First-principles data

When Ca substituting for Ga at a mixed (a+c) threading dislocation in GaN (P6₃mc) (b = 1/3⟨11-23⟩, line direction [0001], slip plane (11̄00), lowest-energy core found, one defect every 10.4 Å along the line) is calculated with r²SCAN, the distance from Ca to its nearest atom (in the bulk, charge -1) is 2.22 Å and the Löwdin charge of Ca (in the bulk, charge -1) is 1.83 e.